Formula, Space group, Method, Remark, Result
CaLaPd2Zn2, P-3m1, r2SCAN, elastically unstable, elastic constant C11 98.8 GPa; elastic constant C12 98.2 GPa; elastic constant C13 45.3 GPa; elastic constant C33 54.4 GPa; elastic constant C44 17.4 GPa; elastic constant C14 -4.0 GPa
InAl2N3, Cc, r2SCAN, -, calculated minimum direct energy gap 2.53 eV
PN4H8At, P4/nbm, r2SCAN+rVV10, -, conduction-band effective mass 0.38 m_e
MgPd2CuH, P4/mmm, r2SCAN, -, interband ε2 at 3 eV 7.8; interband ε2 at 5 eV 4.0
Zr2Ir2BiSb, Pm, r2SCAN, -, effective hole mass parallel to b 0.52 m_e; hole mass 10° off the bc-plane normal 0.58 m_e; hole effective mass mh* at 10° from [001] 0.70 m_e
DyPtSi, Pnma, r2SCAN, -, plasma energy 4.03 eV; Fermi-surface rms average of vF 5.30 ×10⁵ m/s; figure of merit ρ0λ 16.9 ×10⁻¹⁶ Ω m²; minimum plasma frequency 3.29 eV; Drude plasma energy (maximum over directions) 5.09 eV; resistivity–mean free path product along the best axis 10.4 ×10⁻¹⁶ Ω m²
Mg4Bi, I4/m, r2SCAN, -, optical reflectivity R at 450 nm 76 %; optical reflectivity R at 550 nm 78 %; optical reflectivity R at 633 nm 76 %; optical reflectivity R at 650 nm 76 %
Ni3Ge2, Pnma, r2SCAN, -, interband ε2 at 0.5 eV 107; interband ε2 at 0.75 eV 54; interband ε2 at 1 eV 32; interband ε2 at 1.25 eV 27; interband ε2 at 1.5 eV 26; interband ε2 at 2 eV 14
Y3RuAu2, P4/mmm, r2SCAN, -, real part of the relative permittivity at 633 nm -1.9; imaginary part of the dielectric function at 633 nm 12
VIr5Ga4, P4/mmm, r2SCAN, -, per-atom electron population of the occupied Ga(4p) states 2.2; occupied Ga 4p band centre relative to EF -5.34 eV
YSn, Cmcm, r2SCAN, -, D(EF) with spin-orbit interaction 0.53 per eV per atom
CsCuZnSe2, Cmme, r2SCAN+rVV10 shifted to the HSE06 gap, -, refractive index n along [100] at λ = 589 nm 2.40; real part of the refractive index for E ∥ b at 589 nm 2.27; refractive index along the c axis at 589 nm 2.39
CuPtS2, Pmna, r2SCAN, -, unscreened Drude plasma frequency ħω_p 2.78 eV; minimum Drude plasma frequency over polarization directions 2.37 eV; lowest plasmon energy 0.84 eV; width of the transparency window above the plasmon 0.00 eV; percentage of solar radiation absorbed by an opaque slab 66 %; visible light transmission (VLT) through a 10 nm film 38 %
PuHfF6, Fm-3m, r2SCAN, -, μ_Pu 5.10 μB; μ_Hf 0.03 μB
C18H16O2, P21/c, r2SCAN+rVV10 shifted to the HSE06 gap, -, refractive index extrapolated to infinite wavelength 1.78; optical permittivity ε_opt 3.18; refractive index at a wavelength of 589 nm 1.83; long-wavelength birefringence 0.197; Δn(589 nm) 0.217; Abbe number Vd 25
PaAs, Fm-3m, r2SCAN, -, interband ε2 at 0.5 eV 53; interband ε2 at 0.75 eV 59; interband ε2 at 1 eV 23; interband ε2 at 1.25 eV 14; interband ε2 at 1.5 eV 11; interband ε2 at 2 eV 5.3
Cu2AgZn2, C2/m, r2SCAN, -, interband ε2 at 0.5 eV 31; interband ε2 at 0.75 eV 27; interband ε2 at 1 eV 24; interband ε2 at 1.25 eV 11; interband ε2 at 1.5 eV 5.0; interband ε2 at 2 eV 2.4
HfZr2Rh2PdAl3, Amm2, r2SCAN, -, product of resistivity and electron mean free path along the least favourable axis 42.7 ×10⁻¹⁶ Ω m²
RbKLi2Se2, P4mm, HSE06, -, calculated bandgap 3.4 eV
LaRhSn3, P2/m, r2SCAN, -, D(EF) with spin-orbit interaction 0.48 per eV per atom
C11H14ClN3O, P21, r2SCAN+rVV10 shifted to the HSE06 gap, -, refractive index extrapolated to infinite wavelength 1.78; optical permittivity ε_opt 3.17; refractive index at a wavelength of 589 nm 1.83; long-wavelength birefringence 0.256; Δn(589 nm) 0.297; Abbe number Vd 21
Pd8BiSb2, P-1, r2SCAN, -, volume 17 Å³/atom
C10H20CaN2O8S2, P-1, r2SCAN+rVV10, -, conduction-band effective mass at 8° from the c axis 3.0 m_e; electron effective mass m* along a direction tilted 9° from the reciprocal axis b* 7.9 m_e; effective mass of electrons at an angle of 2° to the normal of the (100) plane 17 m_e
C15H11Cl2NO2, P-1, r2SCAN+rVV10, -, calculated minimum direct energy gap 2.64 eV